{"compound": "low-density amorphous InGaZnO₄ (4.75 g/cm³)", "system": "O atom (bonded to 1 In, 1 Ga and 2 Zn; 3.85 Å from the defect) at interstitial H (charge +1; as a hydroxyl; nearest metals Ga at 2.4 Å, In at 2.7 Å, Zn at 2.9 Å, In at 2.9 Å and Zn at 3.2 Å)", "method": "HSE06 on r2SCAN geometries", "remark": "such values missed their lab check; a learned potential made the glass", "C_Q(¹⁷O) [MHz]": 2.92}